Calculated properties

With ωB97X-D3(BJ), we obtain for the reactant complex of the gas-phase ligand exchange Ni(Me-amd)2 + BH3 → NiH(Me-amd) + BH2N(C(CH3)(NCH3))(CH3) (singlet; Me-amd: N,N'-dimethylacetamidinate) (remark: spin-contaminated) a length of the Ni–N bond that is cleaved in the reaction of 1.92 Å, a MBO(Ni–N) for the bond broken during the reaction of 1.06, a length of the B–H bond that is cleaved in the reaction of 1.22 Å, a MBO(B–H) for the bond broken during the reaction of 0.94, a separation of the nickel and hydrogen atoms between which the reaction forms a bond of 2.85 Å and a Mayer bond order for the nickel–hydrogen bond established in the course of the reaction of 0.00.